Computed values

HSE06 on r2SCAN geometries run on heavily calcium-doped GaAs (F-43m, 1.4×10²¹ dopant atoms/cm³ on 6.25% of the gallium sites), periodically repeated neutral dopants, lattice constants fixed at the undoped r2SCAN values, no SOC (remark: not checked against measurements) finished: free-hole-to-acceptor ratio p/NA = 1, calculated bandgap of the undoped material = 1.300 eV